Simulation summary

According to optB88-vdW, Bi1 F9 Ni2 in P321 (remark: doubtful: it includes the strain energy of another functional's geometry) has a formation energy per atom of -2.08 eV/atom. According to r²SCAN+rVV10, W4Nb3ReSn4 in Amm2 has a formation energy per atom of 0.00 eV/atom. At the DFT-HSE06 level, Ag3 Al3 Sc1 Zr2 in Amm2 shows a formation energy per atom of -0.31 eV/atom. According to SCAN+rVV10, As1 B1 Mg1 O5 in P3121 (remark: doubtful: it includes the strain energy of another functional's geometry) has a formation energy per atom of -2.19 eV/atom. At the MACE-MPA-0 (machine-learned potential) level, Ru1 Ta1 in Cmcm shows a formation energy per atom of -0.24 eV/atom. At the AM05 level, ordered Cs0.75Na0.25S in Immm (remark: doubtful: it includes the strain energy of another functional's geometry) shows a formation energy per atom of -0.85 eV/atom. According to DFT-r2SCAN, Hf3 Nb1 O8 in Cmmm (remark: doubtful: a missing or small moment may come from starting with too little spin, or none) has a formation energy per atom of -3.41 eV/atom. According to DFT-PBEsol, Cu3 Hg1 Pd1 in C2/c has a formation energy per atom of -0.03 eV/atom. At the MS-B86bl level, Al3 Fe1 Ga3 Mg2 in P-62m (remark: doubtful: it includes the strain energy of another functional's geometry) shows a formation energy per atom of 0.00 eV/atom. According to DFT-PBEsol, Cu1 O6 V2 in Amm2 has a formation energy per atom of -1.81 eV/atom. At the MACE-MPA-0 (machine-learned potential) level, Cr3 S8 Sn2 in C2/m shows a formation energy per atom of -0.54 eV/atom. At the MS1 level, Al2 In1 N2 P1 in P3m1 (remark: doubtful: it includes the strain energy of another functional's geometry) shows a formation energy per atom of -0.47 eV/atom.